DFT results

| crystal | space group | functional | real part of the dielectric function at 633 nm | ε″(633 nm) |
|---|---|---|---|---|
| Cu3Y4Zn | Pmmm, #47 | r²SCAN | -1.7 | 8.5 |
| Co6FeMo | P4/mmm, #123 | r²SCAN | -9.6 | 40 |
| GaZn2Zr2 | P4/mbm, #127 | r²SCAN | 3.8 | 24 |
| Ag8Cu2In | C2/m, #12 | r²SCAN | -16 | 2.7 |
| La4NS2Se | P2/m, #10 | r²SCAN | -1.0 | 2.0 |
| Au3PdZn2 | C2/m, #12 | r²SCAN | -13 | 11 |
| In5MgSn | P4/mmm, #123 | r²SCAN | -38 | 22 |
| Pt3Rh2Ru4 | C2/m, #12 | r²SCAN | -33 | 40 |
| ordered Ag3Ga0.5Al0.5 | R-3, #148 | r²SCAN | -19 | 15 |
| Al2GaZn8 | C2/m, #12 | r²SCAN | -28 | 10 |
| Bi2OSc4 | I4/mmm, #139 | r²SCAN | 4.1 | 8.2 |
| MgRu2Al2 | P4/mbm | r²SCAN | -0.69 | 15 |
| CuPd5Zn6 | Cmmm, #65 | r²SCAN | -8.8 | 8.5 |
| Cu4NbPd | F-43m, #216 | r²SCAN | 3.5 | 20 |
| BaMgSb2 | P4/nmm | r2SCAN+rVV10 | 5.7 | 2.6 |
| La8As3TeSe4 | R-3m | r2SCAN+rVV10 | 4.0 | 1.5 |